RbKMnCl4 [P21/m] / r²SCAN+U+rVV10 shifted to the HSE06 gap / refractive index at 589 nm (along b) 1.62 / refractive index at 589 nm (nearly perpendicular to the bc plane) 1.64 / refractive index at 589 nm (at 6° from c) 1.64
Sr2ZnHfSe5 [Cmc21] / r²SCAN+rVV10 shifted to the HSE06 gap / refractive index at 589 nm (along a) 2.96 / refractive index at 589 nm (along b) 2.86 / refractive index at 589 nm (along c) 2.78
TeO2 [P-1] / r²SCAN+rVV10 shifted to the HSE06 gap / refractive index at 589 nm (at 24° from a) 2.11 / refractive index at 589 nm (at 27° from b) 2.36 / refractive index at 589 nm (at 56° from c) 2.40
FeF2·2H2O [C2/m] / r²SCAN+U+rVV10 shifted to the HSE06 gap / refractive index at 589 nm (at 32° from c) 1.48 / refractive index at 589 nm (along b) 1.53 / refractive index at 589 nm (at 43° from a) 1.54
Li4CuAt5 [R3m] / r²SCAN+rVV10 shifted to the HSE06 gap / refractive index at 589 nm (across c) 2.12 / refractive index at 589 nm (along c) 2.04
CaRhRuO6 [P-31c] / r²SCAN shifted to the HSE06 gap / refractive index at 589 nm (across c) 1.83 / refractive index at 589 nm (along c) 3.74
C12H12N4 [C2/c] / r²SCAN+rVV10 shifted to the HSE06 gap / refractive index at 589 nm (at 9° from c) 1.84 / refractive index at 589 nm (along b) 2.41 / refractive index at 589 nm (nearly perpendicular to the bc plane) 3.38
Li4CaN2 [I41/amd] / r²SCAN shifted to the HSE06 gap / refractive index at 589 nm (across c) 2.47 / refractive index at 589 nm (along c) 2.54
C20H14SSe [P-1] / r²SCAN+rVV10 shifted to the HSE06 gap / refractive index at 589 nm (at 26° from b) 1.86 / refractive index at 589 nm (at 36° from c) 1.92 / refractive index at 589 nm (at 51° from a) 2.03
LTT La2NiO4 / r²SCAN+U shifted to the HSE06 gap / refractive index at 589 nm (across c) 2.17 / refractive index at 589 nm (along c) 2.23
Y2MgIrO6 [P21/c] / r²SCAN shifted to the HSE06 gap / refractive index at 589 nm (nearly perpendicular to the ab plane) 1.33 / refractive index at 589 nm (along b) 1.44 / refractive index at 589 nm (at 7° from a) 1.75
Sc2Te2S2O13 [P-1] / r²SCAN shifted to the HSE06 gap / refractive index at 589 nm (at 28° from b) 1.83 / refractive index at 589 nm (at 13° from a) 1.90 / refractive index at 589 nm (at 8° from c) 1.92